Calculated properties

At the PBE0 level, ordered Ba0.25Sr0.75Si2 (R32) (remark: doubtful: it includes the strain energy of another functional's geometry) shows a mixing energy relative to BaSi2 and SrSi2 in the P4332 structure of 2.070 meV per atom.